Formula & Space group & Case & Theory & Result \\
\hline
Bi7O5F11 & C2 & - & r²SCAN & weighted surface energy of the Wulff shape 0.43 J/m2 \\
GaCo15B16 & No. 8 & - & r²SCAN & B0 308 GPa \\
Na2Mn(SO4)2 & C2/c & (111) surface & r2SCAN+U+rVV10 & E_vac − E_VBM 5.25 eV \\
Pt2Sc3 & No. 164 & - & r²SCAN & shear modulus 49 GPa; Young's modulus 128 GPa \\
SrGaGe2 & P-3m1 & neutral Ga vacancy, Ga-rich & r2SCAN+rVV10 & E_form 1.26 eV \\
Sn7CoBa24O40 & No. 82 & - & r²SCAN & shear modulus 30 GPa; Young's modulus 74 GPa \\
CuRh2Sr2 & No. 71 & - & r²SCAN & shear modulus 30 GPa; Young's modulus 78 GPa \\
Lu2Co3Al & R-3m & (21-31) surface & r²SCAN & work function φ 3.47 eV \\
rhombohedral arsenic tritelluride & - & Ag in an interstitial position (Ag_i) & the study of a defect (r2SCAN+rVV10, against HSE06's band edges) & defect formation energy for a midgap Fermi level, minimized over the allowed atomic chemical potentials 0.63 eV; formation energy of the interstitial with the Fermi level at midgap, referenced to the pure element 0.50 eV \\
LaMn4Si2 & Cmmm & - & r²SCAN & B0 82 GPa \\
Al2Bi5O12 & No. 12 & - & r²SCAN & D_calc 8.57 g/cm3; energy above the lowest-energy combination of other phases 76 meV/atom; E_coh 4.44 eV per atom; total density of states (TDOS) at EF 0.30 per eV per atom \\
Au2Pd4La & No. 139 & - & r²SCAN & D_calc 12.45 g/cm3; energy above the lowest-energy combination of other phases 20 meV/atom; E_coh 4.44 eV per atom; total density of states (TDOS) at EF 0.37 per eV per atom \\